monoclinic arsenic triselenide, point defect Sb_Se (site 2 of 3), 1 out of 24 | DD-RSH-CAM | theoretical largest gap near EF: 1.111 eV | theoretical HOMO-LUMO energy gap ΔEHL: 1.111 eV | net spin magnetic moment per cell: 1 Bohr magnetons | highest spin moment of any atom: 0.500 Bohr magnetons [measured: undoped As2Se3 (P21/c): band gap 1.8 eV]
ZrS2 (space group P63mc), Hf substituting for Zr, 1 in 8 | r2SCAN+D3(BJ) | substitutional energy: -0.02 eV
strontium germanide (Sr5Ge3) (space group #140), point defect Ga_Ge (8-fold site), 1 out of 12 | TASK | electronic density of states near the Fermi level (within about 0.4 eV): 0.471 states/eV per atom
MnSb2 (space group Pa-3), (111) surface, 11.2 Å film | hybrid DFT (HSE06) | net magnetization: 1.11 μB per atom
hafnium vanadium telluride (Hf2VTe6) (space group #12) | rVV10 | mean interatomic distance between hafnium and its 6 nearest neighbouring atoms: 2.897 Å
intermetallic BaBi3 (3 1 1) (space group #221), d_slab = 9.1 Å | vdW-DF3-opt2 (remark: doubtful: it includes the strain energy of another functional's geometry) | surface energy: 0.49 J/m²
intermetallic Hf2Fe3Sn (space group #194) | DFT (PBEsol) (remark: without LO-TO splitting) | highest phonon wavenumber at q = 0 (without LO–TO splitting): 325 cm^-1
barium gallium germanide (BaGa2Ge2) (space group #164), (10-11) surface plane, d_slab = 13.4 Å | EV93 | electronic density of states near the Fermi level (within about 0.2 eV): 0.110 states/eV per atom
intermetallic La4Pt4MgIn (space group #83) | DFT-LDA | formation enthalpy: -0.99 eV atom⁻¹
Sn2SSe3 (space group #10), two-dimensional (2D) nanosheet, 1-layer | PET-OMAD-S+D3(BJ) (machine-learned potential) | cleavage energy: 0.56 J/m²
ZrTeS4 (space group #12), two-dimensional (2D) nanosheet, 2-layer stack | HSE06+D3 | theoretical band-gap energy: 1.67 eV
ruthenium nickel silicide (RuNiSi) (space group #156) | DFT (r2SCAN) | electronic density of states near the Fermi level (within about 0.4 eV): 0.566 states/eV per atom